Computed values

compound  symmetry  case  method  result
W3MoS3Se5  P3m1  -  PBE+D3(BJ)  unit-cell parameter a 3.231 Å; c-axis lattice parameter 25.07 Å; ρ 8.344 g/cm³; average nearest-neighbor distance ⟨dNN⟩ 2.472 Å
In5P3As2  R3m, No. 160  at a pressure of 1.5 GPa  PBEsol  unit-cell parameter a 4.181 Å; c-axis lattice parameter 51.22 Å; ρ 5.247 g/cm³; average nearest-neighbor distance ⟨dNN⟩ 2.543 Å; minimum first-shell coordination distance d_min of As 2.586 Å; largest As–ligand distance in the first coordination shell 2.610 Å
Ga2AlAs3  I-4m2, No. 119  -  PBE  unit-cell parameter a 4.066 Å; c-axis lattice parameter 17.21 Å; ρ 4.568 g/cm³; average nearest-neighbor distance ⟨dNN⟩ 2.485 Å
WTiMoS6  -  sheet, uniaxially strained in-plane by +1%, normal to a shortest lattice vector  PBE  unit-cell parameter a 3.219 Å; lattice parameter b 17.03 Å; average nearest-neighbor distance ⟨dNN⟩ 2.409 Å; thickness between the outermost atoms 3.189 Å; minimum first-shell coordination distance d_min of S 2.392 Å; largest S–ligand distance in the first coordination shell 2.519 Å